{"compound": "rhombohedral Cd2MgZnSn4O12", "space_group": "R3, No. 146", "method": "PBE", "remark": "doubtful", "directional harmonic mean hole mass ⟨1/m_h*⟩⁻¹ [m₀]": 3.073}
{"compound": "rhombohedral HfZr2Se6", "space_group": "R-3, No. 148", "system": "2D sheet, 4 layers", "method": "PBE+D3(BJ)", "remark": "doubtful: the gap is so narrow that the bands may be inverted", "directional harmonic mean hole mass ⟨1/m_h*⟩⁻¹ [m₀]": 0.179}
{"compound": "GaAl5P2As4", "space_group": "Cm", "method": "PBEsol+D3(BJ)", "directional harmonic mean hole mass ⟨1/m_h*⟩⁻¹ [m₀]": 0.231}
{"compound": "monoclinic W2Se3S", "space_group": "Cm, No. 8", "system": "2D sheet, 1 layer", "method": "rev-vdW-DF2", "directional harmonic mean hole mass ⟨1/m_h*⟩⁻¹ [m₀]": 0.449}
{"compound": "triclinic RbAgIn2Br8", "space_group": "P-1, No. 2", "method": "r2SCAN", "remark": "doubtful", "directional harmonic mean hole mass ⟨1/m_h*⟩⁻¹ [m₀]": 1.766}
{"compound": "CsNaF2", "space_group": "R-3m", "method": "r2SCAN", "remark": "doubtful", "directional harmonic mean hole mass ⟨1/m_h*⟩⁻¹ [m₀]": 2.380}
{"compound": "monoclinic SnGeSi10", "space_group": "Cm, No. 8", "method": "GLLB-SC", "directional harmonic mean hole mass ⟨1/m_h*⟩⁻¹ [m₀]": 0.211}
{"compound": "monoclinic Cd3Se2S", "space_group": "Cc, No. 9", "method": "r2SCAN", "directional harmonic mean hole mass ⟨1/m_h*⟩⁻¹ [m₀]": 0.271, "ω_max(Γ) of the simulation cell [1/cm]": 271.8, "formation energy referenced to the F-43m phases of CdSe and CdS [meV/atom]": 2.773}
{"compound": "rhombohedral NaLiTaNbO6", "space_group": "R3, No. 146", "method": "PBE", "directional harmonic mean hole mass ⟨1/m_h*⟩⁻¹ [m₀]": 2.946, "formation energy referenced to the R3 phases of Li2TaNbO6 and Na2TaNbO6 [meV/atom]": 16.58}
{"compound": "monoclinic Na3InCo2O6", "space_group": "C2/m, No. 12", "method": "LDA", "remark": "doubtful", "directional harmonic mean hole mass ⟨1/m_h*⟩⁻¹ [m₀]": 3.522}
{"compound": "monoclinic Ca12N4As3P", "space_group": "Pm, No. 6", "method": "mBJ", "directional harmonic mean hole mass ⟨1/m_h*⟩⁻¹ [m₀]": 0.458}
{"compound": "beta-ZrNCl", "method": "r2SCAN", "directional harmonic mean hole mass ⟨1/m_h*⟩⁻¹ [m₀]": 0.950}